DFT results

Cs2GeLi2O4 (P-1, no. 2)
functional: r2SCAN
average electron effective mass: 0.44 mₑ

strontium calcium cobalt fluoride SrCaCoF6 (P-31c, no. 163)
functional: r²SCAN+U
opposite-spin valence band edge below the VBM: 0.89 eV
fully spin-polarised energy range at the bottom of the conduction band: 0.64 eV